Simulation summary

## NiI<sub>2</sub>* dissociation to NiI* and I* on NiSi(010) with mixed Ni/Si termination (indexed with b < a < c)
harmonic transition-state theory on optB88-vdW//rev-vdW-DF2 results
remark: the same calculation in rev-vdW-DF2 missed its lab check on barriers
log10 of the forward rate constant in s⁻¹ at 200 °C: 10.1
log10 of the forward rate constant in s⁻¹ at 300 °C: 10.5
log10 of the forward rate constant in s⁻¹ at 400 °C: 10.8
base-10 logarithm of the per-site reverse rate constant in s⁻¹ at 300 °C and unit coverages: 9.3

## Ta substituting for Si at the (211) twin boundary in C11b WSi2, most stable site, one solute atom per 0.85 nm²
r2SCAN results
nearest Si neighbour distance from the Ta solute: 2.63 Å
nearest W neighbour distance from the Ta solute: 2.70 Å
Bader charge of solute Ta: 1.08 e
Hirshfeld-projected local moment on the Ta impurity atom: 0.00 Bohr magnetons
volume of the Voronoi polyhedron around the Ta solute: 15.7 Å³

## bare Rh(111), ordered monolayer of the thiol C12H10S (R-SH → RS* + ½ H2, R = biphenyl-4-yl), 4.02 molecules per nm², 2 per cell
optB88-vdW on rev-vdW-DF2 geometries results
remark: this kind of calculation missed its lab check; such changes were mostly too negative; noisy by about 0.05 eV
WF shift vs. uncoated substrate: -1.76 eV

## GaN (gallium mononitride), (Cd<sub>Ga</sub>–Va<sub>Ga</sub>) defect complex, spin state with total moment 2 μB for defect charge -2 and 1 μB for defect charge -3
HSE06 + one-dimensional multiphonon theory results
remark: the pair isn't bound at some charges; the carrier changes its orbital on the way; from an extrapolated curve; such values missed their lab check badly, and real capture can be far faster
electron capture cross-section σ<sub>n</sub> at 300 K via direct multiphonon emission, defect charge q = -2 before capture: 1.5e-21 cm²
electron capture cross-section σ<sub>n</sub> at 150 K via direct multiphonon emission, defect charge q = -2 before capture: 1.1e-22 cm²
electron capture cross-section σ<sub>n</sub> at 450 K via direct multiphonon emission, defect charge q = -2 before capture: 5.9e-21 cm²
electron capture coefficient C<sub>n</sub> at 300 K by direct multiphonon capture, initial charge state -2: 3.9e-14 cm³/s
local Arrhenius activation energy of the electron-capture cross-section σ<sub>n</sub> at about 300 K, trap charge -2 before capture: 0.09 eV